| Crystal | System | Theory | Remark | Result |
|---|---|---|---|---|
| Ti–O bond cleavage in Ti(OH)$_3$-OTi(OH)$_3$ (a cluster model of TiO$_2$) by HF in aqueous solution | extra explicit waters: 4, etchant: 1 M, path: new group binds to the metal first | ωB97M-V/SMD//B3LYP-D4 | this method missed its lab check; the metal has fewer neighbors than in many solids, so may react far more easily than its film; the metal may hold too few waters; ωB97M-V's barriers on metals are below measured ones; forms with a further bridge, which can be much lower, were left out | overall free-energy barrier ΔG‡ (25 °C, largest climb from the reactants or any earlier minimum) 41.9 kJ/mol; lg(k/s⁻¹) per bond from Eyring theory at 25 °C and c(etchant) = 1 mol/L 5.4 |
| aqueous cleavage of the Si-Si bond of SiH(OSiH3)(SiH3)-SiH3 (a cluster model of silicon's native oxide) by F⁻ with NH4⁺ | 1 M pre-complexed etchant, +3 explicit H2O, associative route | r2SCAN-D4/SMD//B3LYP-D4 | this method missed its lab check | overall free-energy barrier ΔG‡ (25 °C, largest climb from the reactants or any earlier minimum) 81.0 kJ/mol; lg(k/s⁻¹) per bond from Eyring theory at 25 °C and c(preassociated etchant) = 1 mol/L -1.4 |
| aqueous-phase oxidation of Zn(OH)(H$_2$O)$_2$-SH (a model cluster for ZnS) with H$_2$O$_2$ at the Zn-S bond | 3 additional explicit water molecules, 1 M etchant, stepwise oxidation | ωB97M-V/SMD//B3LYP-D4 | this method missed its lab check; probably too high, as this functional overestimates saddles with a long O-O bond; the metal has fewer neighbors than in many solids, so may react far more easily than its film; the metal may hold too few waters; ωB97M-V's barriers on metals are below measured ones | overall free-energy barrier ΔG‡ (25 °C, largest climb from the reactants or any earlier minimum) 126.1 kJ/mol; lg(k/s⁻¹) per bond from Eyring theory at 25 °C and c(etchant) = 1 mol/L -9.3 |
| the aqueous cleavage of the Si-N bond of Si(CH2SiH3)(OH)2-NHSiH3 (a cluster model of SiCN) by OH⁻ with N(CH3)4⁺ | 3 further explicit waters, etchant at 1 mol/L, its parts already together, associative path | LC-ωPBE-D3(BJ)/SMD//B3LYP-D4 | this method missed its lab check; ωB97M-V's Si-N barriers are far below those from measured etch rates | overall free-energy barrier ΔG‡ (25 °C, largest climb from the reactants or any earlier minimum) 67.2 kJ/mol; lg(k/s⁻¹) per bond from Eyring theory at 25 °C and c(preassociated etchant) = 1 mol/L 1.0 |
| Zr–O bond rupture upon HF$_2$⁻ attack on the Zr-silicate model compound Zr(OSiH$_3$)$_2$(OH)-OSiH$_3$ in aqueous media | 3 additional explicit water molecules, 1 M etchant, alternative to the lowest pathway found, incoming group binds to the metal first | ωB97M-V/C-PCM//B3LYP-D4 | this method missed its lab check; the metal has fewer neighbors than in many solids, so may react far more easily than its film; the metal may hold too few waters; ωB97M-V's barriers on metals are below measured ones; forms with a further bridge, which can be much lower, were left out | overall free-energy barrier ΔG‡ (25 °C, largest climb from the reactants or any earlier minimum) 78.2 kJ/mol |
| the aqueous cleavage of the Ge-H bond of GeH(SiH3)2-H (a cluster model of SiGe) by acid hydrolysis with H3O⁺ | 3 further explicit waters, etchant at 1 mol/L, direct path with no adduct | PBE0-D3(BJ)/SMD//B3LYP-D4 | this method missed its lab check; ωB97M-V's barriers for Ge and SiGe are far above those from measured etch rates | overall free-energy barrier ΔG‡ (25 °C, largest climb from the reactants or any earlier minimum) 145.6 kJ/mol; lg(k/s⁻¹) per bond from Eyring theory at 25 °C and c(etchant) = 1 mol/L -12.7 |
| HF-mediated oxidation of the Si-Si linkage of cluster Si(SiH$_3$)$_2$F-SiH$_3$ (silicon model) by peracetic acid in H2O | 3 additional explicit water molecules, 1 M preassociated etchant, stepwise oxidation | PBE0-D3(BJ)/SMD//B3LYP-D4 | this method missed its lab check | overall free-energy barrier ΔG‡ (25 °C, largest climb from the reactants or any earlier minimum) 70.0 kJ/mol; lg(k/s⁻¹) per bond from Eyring theory at 25 °C and c(preassociated etchant) = 1 mol/L 0.5 |
| Si–Ge bond oxidation by aqueous H$_2$O$_2$/HF in the Si(GeH$_3$)$_2$(OH)-GeH$_3$ cluster model of SiGe | 3 additional explicit water molecules, 1 M preassociated etchant, stepwise oxidation | PBE0-D3(BJ)/SMD//B3LYP-D4 | this method missed its lab check; a structure keeps a stray imaginary mode; ωB97M-V's barriers for Ge and SiGe are far above those from measured etch rates | overall free-energy barrier ΔG‡ (25 °C, largest climb from the reactants or any earlier minimum) 82.5 kJ/mol; lg(k/s⁻¹) per bond from Eyring theory at 25 °C and c(preassociated etchant) = 1 mol/L -1.7 |
| the aqueous cleavage of the Ge-H bond of GeH3-H by OH⁻ with N(CH3)4⁺ | 3 further explicit waters, etchant at 1 mol/L, its parts already together, associative path | ωB97M-V/C-PCM//B3LYP-D4 | this method missed its lab check; rough, as its top isn't a saddle; ωB97M-V's barriers for Ge and SiGe are far above those from measured etch rates | overall free-energy barrier ΔG‡ (25 °C, largest climb from the reactants or any earlier minimum) 113.2 kJ/mol; lg(k/s⁻¹) per bond from Eyring theory at 25 °C and c(preassociated etchant) = 1 mol/L -7.0 |
| aqueous cleavage of the Si-O bond of SiF3-OAl(OH)3⁻ (a cluster model of a silicate of Al) by water | in neat water with 3 additional explicit waters, associative route | r2SCAN-D4/SMD//B3LYP-D4 | this method missed its lab check; the metal has fewer neighbors than in many solids, so may react far more easily than its film; the metal may hold too few waters; forms with a further bridge, which can be much lower, were left out | overall free-energy barrier ΔG‡ (25 °C, largest climb from the reactants or any earlier minimum) 43.0 kJ/mol; common logarithm of the transition-state theory (TST) rate per bond per second in pure water at 25 °C 5.3 |
| Si–N bond cleavage in Si(NHSiH$_3$)(NH$_2$)$_2$-NHSiH$_3$ (a silicon nitride cluster model) by OH⁻ with N(CH$_3$)$_4$⁺ in aqueous solution | 1 M pre-complexed etchant, +3 explicit H2O, associative route, alternative to the lowest route found | r2SCAN-D4/SMD//B3LYP-D4 | this method missed its lab check; ωB97M-V's Si-N barriers are far below those from measured etch rates | overall free-energy barrier ΔG‡ (25 °C, largest climb from the reactants or any earlier minimum) 49.5 kJ/mol |
| breaking of the germanium-germanium bond in GeH$_2$(GeH$_3$)-GeH$_3$ (a molecular model of germanium) by the OH⁻ ion in water | direct mechanism with no adduct intermediate, 6 additional explicit waters, etchant concentration 1 mol/L | LC-ωPBE-D3(BJ)/SMD//B3LYP-D4 | this method missed its lab check; ωB97M-V's barriers for Ge and SiGe are far above those from measured etch rates | overall free-energy barrier ΔG‡ (25 °C, largest climb from the reactants or any earlier minimum) 117.0 kJ/mol; lg(k/s⁻¹) per bond from Eyring theory at 25 °C and c(etchant) = 1 mol/L -7.7 |
| rupture of the Si–N linkage upon HF$_2$⁻ attack on SiF$_3$–N(SiH$_3$)$_2$ (a molecular model of silicon nitride) in aqueous media | etchant at 1 mol/L, no additional explicit waters, associative path | LC-ωPBE-D3(BJ)/SMD//B3LYP-D4 | this method missed its lab check; with so few waters the barrier may be far off; ωB97M-V's Si-N barriers are far below those from measured etch rates | overall free-energy barrier ΔG‡ (25 °C, largest climb from the reactants or any earlier minimum) 49.0 kJ/mol; lg(k/s⁻¹) per bond from Eyring theory at 25 °C and c(etchant) = 1 mol/L 4.2 |
| Si–O bond cleavage in SiH(GeH$_3$)$_2$-OH (a cluster model of SiGe) by H$_3$PO$_4$ in aqueous solution | 3 additional explicit H₂O, etchant at 1 mol L⁻¹, alternative pathway (associative) rather than the lowest found | PBE0-D3(BJ)/SMD//B3LYP-D4 | this method missed its lab check; rough, as a constrained structure stands in for a saddle | overall free-energy barrier ΔG‡ (25 °C, largest climb from the reactants or any earlier minimum) 60.9 kJ/mol |
| the aqueous cleavage of the Ti-O bond of Ti(OH)2F-OTi(OH)3 (a cluster model of TiO2) by HF | 3 further explicit waters, etchant at 1 mol/L, a path on which the metal first binds the new group | ωB97M-V/C-PCM//B3LYP-D4 | this method missed its lab check; the metal has fewer neighbors than in many solids, so may react far more easily than its film; the metal may hold too few waters; ωB97M-V's barriers on metals are below measured ones; forms with a further bridge, which can be much lower, were left out | overall free-energy barrier ΔG‡ (25 °C, largest climb from the reactants or any earlier minimum) 63.0 kJ/mol; lg(k/s⁻¹) per bond from Eyring theory at 25 °C and c(etchant) = 1 mol/L 1.7 |
| the aqueous cleavage of the Ge-Ge bond of GeH(GeH3)2-GeH3 (a cluster model of germanium) by HF with H3O⁺ | 3 further explicit waters, etchant at 1 mol/L, its parts already together, an alternative to the lowest path found, direct path with no adduct | LC-ωPBE-D3(BJ)/SMD//B3LYP-D4 | this method missed its lab check; a structure keeps a stray imaginary mode; ωB97M-V's barriers for Ge and SiGe are far above those from measured etch rates | overall free-energy barrier ΔG‡ (25 °C, largest climb from the reactants or any earlier minimum) 190.2 kJ/mol |